{"compound": "Be1 C2 Mg1 N4", "space_group": "C222, No. 21", "method": "DFT (PBEsol)", "energy of mixing from BeCN2 and MgCN2 in the I-4m2 structure [meV/atom]": -1.875}
{"compound": "Be1 C4 Mg3 N8", "space_group": "I222, No. 23", "method": "r2SCAN meta-GGA", "energy of mixing from BeCN2 and MgCN2 in the I-4m2 structure [meV/atom]": -2.989}